Calculated properties

According to PW6B95-D3(BJ)//ωB97X-D3(BJ), gaseous Ru(CH3O)F4 has a doublet–quartet energy difference E(doublet) − E(quartet) of 37.2 kJ/mol.